Computed values

ZnAg2Hf2F14 (space group C2/m) by GGA-PBEsol (remark: doubtful: the gap is so narrow that the bands may be inverted) => hole effective mass (harmonic mean over directions) 1.884 m0
Zn2OCl2 (space group Fddd), +1.5% uniaxial deformation along [001], cell otherwise fixed by LDA => hole effective mass (harmonic mean over directions) 1.512 m0
R-12 (CCl2F2) (space group Fdd2), under 2 GPa by rev-vdW-DF2 (remark: doubtful: two programs disagree under rev-vdW-DF2) => hole effective mass (harmonic mean over directions) 5.881 m0
TiCaN2 (space group I-42d) by GGA-PBEsol => hole effective mass (harmonic mean over directions) 1.087 m0
W2HfSe8 (space group P-3m1) by vdW-DF2 => hole effective mass (harmonic mean over directions) 0.699 m0
Al3Ga4As7 (space group R3), under 6 GPa by LDA (remark: doubtful: the result may owe much to the strain of another method's geometry) => hole effective mass (harmonic mean over directions) 0.175 m0
ordered In0.4Ga0.6P0.8As0.2 (space group Cm), under 4 GPa by r²SCAN => hole effective mass (harmonic mean over directions) 0.224 m0
C24H22N2O4 (space group P-1), under 1.5 GPa by non-SCC DFTB+LJ (tight binding) (remark: doubtful) => hole effective mass (harmonic mean over directions) 5.179 m0
C8H12S4 (space group P-1), under 1.5 GPa by LDA => hole effective mass (harmonic mean over directions) 1.957 m0
ordered Mg0.25Cd0.25Hg0.5Te (space group P3m1) by r²SCAN (remark: doubtful: the gap is so narrow that the bands may be inverted) => hole effective mass (harmonic mean over directions) 0.093 m0
Sn3Hf2S6Se4 (space group P3m1), under 3 GPa by r²SCAN+rVV10 => hole effective mass (harmonic mean over directions) 0.340 m0
C16H8N2 (space group P-1), under 1 GPa by r²SCAN+D3(BJ) (remark: doubtful: the cell isn't fully relaxed) => hole effective mass (harmonic mean over directions) 2.345 m0
ordered Sn0.25Ge0.5Si0.25O2 (space group Cmmm) by mBJ => hole effective mass (harmonic mean over directions) 1.764 m0
ReRb3O4 (space group Imm2) by TASK (remark: doubtful) => hole effective mass (harmonic mean over directions) 6.132 m0
GaBiAg2S4 (space group I-42m) by MVS => hole effective mass (harmonic mean over directions) 0.637 m0
Pb3MoO6 (space group C2/m), -2% biaxial strain in the (001) plane by r²SCAN => hole effective mass (harmonic mean over directions) 0.582 m0, optical transition energy (median) 4.655 eV, strain energy 5.490 meV atom⁻¹, half-trace of the in-plane stress tensor (compression negative) -2.762 GPa
NbAlPb2O6 (space group Fm-3m) by LDA => hole effective mass (harmonic mean over directions) 0.433 m0
Mg3Be3SeTe5 (space group P3m1) by LDA => hole effective mass (harmonic mean over directions) 0.503 m0
C2H12N12O4 (space group C2/c), under 4 GPa by LDA (remark: doubtful) => hole effective mass (harmonic mean over directions) 6.393 m0
Cs2PbZn2S4 (space group C2/m), +1.6% biaxial strain in the (001) plane, other dimensions held by GGA-PBEsol => hole effective mass (harmonic mean over directions) 1.174 m0, optical transition energy (median) 4.972 eV, strain energy 2.868 meV atom⁻¹, half-trace of the in-plane stress tensor (compression negative) 1.154 GPa
La2STeH2 (space group P-3m1) by MVS => hole effective mass (harmonic mean over directions) 0.740 m0
SnZnAl2N4 (space group Pm), in the unit cell of Sc2ZnSnN4 by mBEEF => hole effective mass (harmonic mean over directions) 0.512 m0
Ca6STeSe4 (space group C2/m) by r²SCAN => hole effective mass (harmonic mean over directions) 0.468 m0
Hg3BeS4 (space group P-43m), under 1 GPa by r²SCAN => hole effective mass (harmonic mean over directions) 0.870 m0, optical transition energy (median) 4.824 eV
RaLi2GeSe4 (space group I-42m), uniaxially strained by -0.8% along [100] by GGA-PBEsol => hole effective mass (harmonic mean over directions) 0.758 m0, strain energy 0.242 meV atom⁻¹, uniaxial stress (tension positive) -0.354 GPa
rhombohedral MoLu6O12, -3% uniaxial deformation along [0001], cell otherwise fixed by GGA-PBEsol => hole effective mass (harmonic mean over directions) 1.997 m0, strain energy 11.37 meV atom⁻¹, uniaxial stress (tension positive) -9.365 GPa
Zn3Se2Te (space group I-4m2), +3% uniaxial deformation along [100], cell otherwise fixed by GGA-PBEsol => hole effective mass (harmonic mean over directions) 0.187 m0, optical transition energy (median) 4.745 eV, strain energy 6.246 meV atom⁻¹, uniaxial stress (tension positive) 2.861 GPa
MnSbS2Br (space group C2/m), biaxially strained by -1% in the (001) plane by GGA-PBEsol (remark: doubtful: the gap is so narrow that the bands may be inverted) => hole effective mass (harmonic mean over directions) 0.699 m0
Sc2CF2 (space group R-3m), +0.75% [11-20]/[0001] shear strain by LDA (remark: doubtful) => hole effective mass (harmonic mean over directions) 1.022 m0
Sc2LuLaSe6 (space group P3m1), uniaxially strained by -4.5% along [1-100] by r²SCAN => hole effective mass (harmonic mean over directions) 0.369 m0
ordered Hf0.5Zr0.5SnS4 (space group C2/m) by r²SCAN => hole effective mass (harmonic mean over directions) 0.734 m0
ordered AgAl0.5Ga0.5S2 (space group I-42m) by r²SCAN => hole effective mass (harmonic mean over directions) 0.538 m0, Voigt–Reuss–Hill shear modulus 21.96 GPa, Hill Young's modulus EH 59.67 GPa, stiffness matrix element C11 83.95 GPa, stiffness matrix element C12 63.87 GPa